[r2SCAN shifted to the HSE06 gap + spin-orbit coupling] TlPb2InBr6 in #146: calculated onset above band gap = 0.25 eV, onset of direct absorption at 10 per μm = 3.17 eV, direct absorption at 589 nm = 0.00 per μm, efficiency of an ideal solar cell 0.5 μm thick by direct absorption = 10.1 %
[HSE06] MnTi4(PO4)6 in R-3: sizes of the largest moments within atomic spheres (Mn) = 4.38 μB
[r2SCAN] V2MnNi9 in #123: interband ε2 (0.5 eV) = 57, interband ε2 (0.75 eV) = 65, interband ε2 (1 eV) = 67, interband ε2 (1.25 eV) = 61, interband ε2 (1.5 eV) = 53, interband ε2 (2 eV) = 46
[r2SCAN] LaSb2O6 in #162: states at the Fermi level = 0.25 per eV per atom